Calculated properties

rutile O2Sn, Mg_Sn, spin-polarized, total moment 3 μB at charge state +1 and 2 μB at charge state 0 by DD-r2SCAN (remark: the same atoms are lower as another defect; the spin is unsure) → charge-state transition level (+/0) referenced to the VBM 1.10 eV, charge-state transition level (+/0) under the CBM 2.89 eV
α-quartz O2Si, (S_O + Zr_Si) complex, spin-polarized, total moment 1 μB at charge state +1 and 0 μB at charge state 0 by DD-r2SCAN (remark: it has rearranged away from the named sites) → charge-state transition level (+/0) referenced to the VBM 3.98 eV, charge-state transition level (+/0) under the CBM 6.60 eV
alpha-Al2O3 (R-3c), Cl on O's site, net spin 1 μB at charge 0 and 0 μB at charge -1 by HSE (remark: one charge is never the lowest (negative U)) → charge-state transition level (0/−) referenced to the VBM 7.24 eV, charge-state transition level (0/−) under the CBM 0.87 eV
4H-CSi, (Mg_Si + Mg_Si) complex, one Si(h) and one Si(k) site, total magnetic moment 3 μB in charge state -1 and 2 μB in charge state -2, metastable configuration for charge -2 by HISS (remark: the spin is unsure; the pair isn't bound at some charges; this method missed its lab check) → charge-state transition level (−/2−) referenced to the VBM 1.36 eV, charge-state transition level (−/2−) under the CBM 2.32 eV
bromellite (BeO), F_O, spin-polarized, total moment 0 μB at charge state +1 and 1 μB at charge state 0 by DD-r2SCAN (remark: one charge is never the lowest (negative U)) → charge-state transition level (+/0) referenced to the VBM 9.49 eV, charge-state transition level (+/0) under the CBM 2.22 eV
a vacancy of In beside an adatom of H in free-standing monolayer InSe by HSE (remark: a lower state was found; such values missed their lab check) → charge-state transition level (2+/0) referenced to the VBM 0.20 eV, charge-state transition level (2+/0) under the CBM 2.07 eV, (+2/0) charge transition level relative to the vacuum level -6.24 eV
diamond cubic Si, (N_Si + Sn_Si) complex, spin-polarized, total moment 0 μB at charge state +1 and 1 μB at charge state 0 by DD-r2SCAN → charge-state transition level (+/0) referenced to the VBM 0.63 eV, charge-state transition level (+/0) under the CBM 0.52 eV
vanadium on Mo's site beside O on Se's site in free-standing monolayer 2H-MoSe2 by HSE (remark: such values missed their lab check) → charge-state transition level (+/0) referenced to the VBM -0.15 eV, charge-state transition level (+/0) under the CBM 2.12 eV, (+1/0) charge transition level relative to the vacuum level -5.87 eV, charge-state transition level (0/−) referenced to the VBM 0.78 eV, charge-state transition level (0/−) under the CBM 1.20 eV, (0/-1) charge transition level relative to the vacuum level -4.95 eV
monoclinic HfO2 (P2_1/c), (N_O + V_O) complex, 3-fold Hf-coordinated O site (mean distance 2.08 Å) and 3-fold Hf-coordinated O site (mean distance 2.08 Å), total magnetic moment 1 μB for q = +2 and 0 μB for q = +1, metastable configuration for q = +1 by HSE (remark: one charge is never the lowest (negative U)) → charge-state transition level (2+/+) referenced to the VBM 1.85 eV, charge-state transition level (2+/+) under the CBM 3.87 eV
MgO (Fm-3m), Zr on Mg's site, net spin 0 μB at charge +2 and 1 μB at charge +1 by DD-r2SCAN → charge-state transition level (2+/+) referenced to the VBM 5.95 eV, charge-state transition level (2+/+) under the CBM 2.67 eV
MgSe2Zn (P-4m2), Nb_Mg, ordered phase of the alloy by HSE (remark: less sure for a partly filled d or f shell; the host's gap may be too narrow) → charge-state transition level (2+/+) referenced to the VBM 0.81 eV, charge-state transition level (2+/+) under the CBM 2.14 eV, charge-state transition level (+/0) referenced to the VBM 2.53 eV, charge-state transition level (+/0) under the CBM 0.41 eV
HfSiO4 (I41/amd), N on O's site, net spin 1 μB at charge +4 and 2 μB at charge +3 by r²SCAN (remark: it has rearranged away from the named sites; the same atoms are lower as another defect; one charge is never the lowest (negative U); the spin is unsure; this method missed its lab check) → charge-state transition level (4+/3+) referenced to the VBM 1.97 eV, charge-state transition level (4+/3+) under the CBM 4.02 eV
Al7BN8 (Cm), Nb_B, ordered phase of the alloy by HSE (remark: less sure for a partly filled d or f shell; the carriers may be the host's own; a charge may not be stable; the host's gap may be too narrow) → charge-state transition level (0/−) referenced to the VBM 4.57 eV, charge-state transition level (0/−) under the CBM 0.47 eV
zircon (O4SiZr), B_i by r2SCAN with HSE06 band edges (remark: a lower state may be missing; the host's gap may be too narrow) → charge-state transition level (+/−) referenced to the VBM 5.03 eV, charge-state transition level (+/−) under the CBM 1.42 eV
orthorhombic O3PbZr, Si_Pb, at the 4g position with 4 O nearest neighbors at 2.50 Å on average by r2SCAN with HSE06 band edges (remark: a charge may not be stable; a lower state may be missing; the carriers may be the host's own; the host's gap is unsure; the carriers probably lie mostly on the host's atoms) → charge-state transition level (0/2−) referenced to the VBM 3.74 eV, charge-state transition level (0/2−) under the CBM 0.11 eV
Al2MgO4 spinel, P_Mg by G₀W₀@r2SCAN + r2SCAN relaxation energies (remark: an unsure finite-size correction; the host's gap may be too narrow; not converged with the cell's size; not checked against measurements) → charge-state transition level (3+/+) referenced to the VBM 5.22 eV
sp²-bonded a-BN with one extra Ni atom, lowest-energy site per supercell, averaged over supercells by HSE06 on r2SCAN geometries (remark: not checked against measurements; the glass is a bond-switching model) → charge-state transition level (2+/+) referenced to the VBM 0.69 eV, charge-state transition level (+/0) referenced to the VBM 2.09 eV
Al8As7Sb (F-43m), Au_Al, ordered alloy, 16e Wyckoff site, mixed As3Sb1 coordination shell, average bond length 2.49 Å by HSE (remark: spin-orbit coupling matters here, and is left out; less sure for a partly filled d or f shell) → charge-state transition level (+/0) referenced to the VBM 0.21 eV, charge-state transition level (+/0) under the CBM 1.45 eV, charge-state transition level (0/−) referenced to the VBM 0.57 eV, charge-state transition level (0/−) under the CBM 1.10 eV
Ir atom dissolved interstitially in amorphous Al2SiO5, lowest-energy site per supercell, averaged over supercells by r2SCAN+rVV10 on r2SCAN geometries (remark: not checked against measurements; a learned potential made the glass) → charge-state transition level (3+/2+) referenced to the VBM 0.70 eV, charge-state transition level (2+/+) referenced to the VBM 1.07 eV, charge-state transition level (+/0) referenced to the VBM 2.17 eV, charge-state transition level (0/−) referenced to the VBM 2.87 eV
zinc blende GaSb, Ga_Sb, spin-polarized, total moment 1 μB at charge state -1 and 0 μB at charge state -2 by HISS (remark: this method missed its lab check) → charge-state transition level (−/2−) referenced to the VBM 0.30 eV, charge-state transition level (−/2−) under the CBM 0.78 eV
Rh atom dissolved interstitially in amorphous ZrSiO4, lowest-energy site per supercell, averaged over supercells by r²SCAN (remark: not checked against measurements; a learned potential made the glass) → charge-state transition level (3+/2+) referenced to the VBM 1.16 eV, charge-state transition level (2+/+) referenced to the VBM 1.69 eV, charge-state transition level (+/0) referenced to the VBM 2.86 eV, charge-state transition level (0/−) referenced to the VBM 3.21 eV
O6Pb2TiZr (R3m), Pd_Ti by r2SCAN with HSE06 band edges (remark: less sure for a partly filled d or f shell; a charge may not be stable; the host's gap is unsure) → charge-state transition level (0/−) referenced to the VBM 2.02 eV, charge-state transition level (0/−) under the CBM 1.86 eV, charge-state transition level (−/2−) referenced to the VBM 2.12 eV, charge-state transition level (−/2−) under the CBM 1.76 eV
ceria (CeO2), Cd_Ce by r2SCAN with HSE06 band edges (remark: r2SCAN misplaces the host's 4f levels; the host's gap may be too narrow; the carriers probably lie mostly on the host's atoms) → charge-state transition level (+/0) referenced to the VBM 1.12 eV, charge-state transition level (+/0) under the CBM 2.51 eV, charge-state transition level (0/2−) referenced to the VBM 1.12 eV, charge-state transition level (0/2−) under the CBM 2.51 eV
c-BN, (Mg_B + H_i) complex, lowest-energy configuration for each charge state by DD-r2SCAN (remark: not checked against measurements) → charge-state transition level (+/0) referenced to the VBM 0.30 eV, pressure coefficient of the (+1/0) charge transition level with respect to the valence band edge -1 meV/GPa, d(E_C − E_T)/dp, +1/0 level 4 meV/GPa